Computed values

Calculations on TiAuZnSi (Pmmm) with HSE06 (remark: without LO-TO splitting) yield a highest phonon wavenumber at q = 0 (without LO–TO splitting) of 329 cm⁻¹.